Simulation summary

We ran r2SCAN meta-GGA on a near-interface Ge dangling-bond defect in GeO2/Ge(001) (three Ge neighbors) after substitution of Sb for the undercoordinated atom (depth in Ge = 1.4 Å, relative to interface 2) (remark: one site in one model; one charge is only metastable; an unsure charge correction; the same calculation in HSE06 missed its lab check) and found that its E_t − E_v (0/-2), Ge is 0.57 eV.